Computed values

Ga<sub>3</sub>Al<sub>4</sub>P<sub>7</sub> [R3, No. 146], neutral antisite phosphorus on the gallium sublattice, 28-atom simulation cell, with respect to the elemental phases by PBEsol => defect formation energy 2.59 eV
WMoGeSi<sub>3</sub> [P4/mmm, No. 123], neutral silicon vacancy (next to 4 Ge, 1 Mo, 1 Si and 4 W), 48-atom simulation cell, with respect to the elemental phases by PBEsol => defect formation energy 2.11 eV
HfZrBi [I4mm, No. 107], neutral zirconium vacancy, 27-atom simulation cell, with respect to the elemental phases by optB88-vdW (remark: doubtful: it includes the strain energy of another functional's geometry) => defect formation energy 1.74 eV
TiCuAl [Amm2, No. 38], neutral antisite copper on the titanium sublattice (next to 5 Al, 7 Cu and 4 Ti), 36-atom simulation cell, with respect to the elemental phases by LDA (remark: doubtful: it includes the strain energy of another functional's geometry) => defect formation energy 0.92 eV